Compound & Space group & System & Theory & Remark & Work function Φ [eV] & lab value \\
\hline
cubic CaIrP (calcium iridium phosphide) & P213, cubic & (001)-oriented surface, slab thickness = 12.3 Å & HSE12s & - & 3.92 & - \\
RhCu5 & P4/mmm & (110) surface, 3.7 Å film & r²SCAN & - & 4.80 & - \\
tetragonal Mn-Fe compound MnFe3 & P4/mmm, tetragonal & (110)-oriented surface, slab thickness = 7.8 Å & WC & - & 4.98 & - \\
trigonal Cu-Zn-Al compound Cu4Zn3Al2 & P-3m1, trigonal & (10-10)-oriented surface, slab thickness = 14.3 Å & r2SCAN+rVV10 & doubtful: the cells may differ in a second way, such as a distortion that only some of them made, so their differences needn't come from the stated change & 4.43 & - \\
hexagonal Ca-Mg-In compound CaMgIn & P-62m, hexagonal & (10-10)-oriented surface, slab thickness = 13.8 Å & HSE & doubtful & 3.16 & - \\
BaMgAl2Si & Imm2 & (010) surface, 9.2 Å film & HSE & - & 3.29 & - \\
hexagonal Sc3ZnAl3Ge2 (scandium zinc aluminum germanide) & P-62m, hexagonal & (10-10)-oriented surface, slab thickness = 11.7 Å & r²SCAN & - & 3.37 & - \\
BaSrPtZn & R3m & (11-20) surface, 6.7 Å film & r²SCAN & - & 2.68 & - \\
ordered Hf0.6Ti0.4Se2 & - & substitutional tantalum impurity at the hafnium site (site 2 of 2) in a sheet, 1-in-6 replacement & r²SCAN & - & 5.23 & - \\
Ta3Mo2Rh & Cmmm & (010) surface, 6.7 Å film & r2SCAN+SOC & - & 4.71 & - \\
orthorhombic Cu-In-Sn compound Cu2InSn & Pmmn, orthorhombic & (001)-oriented surface, slab thickness = 7.1 Å & HSE & - & 3.83 & - \\
Ga & Cmcm & (010) surface, 8.0 Å film & GGA-PBEsol & - & 4.41 & Ga (Cmce): work function 4.16 eV (mean of literature values, surface cleanliness less certain) \\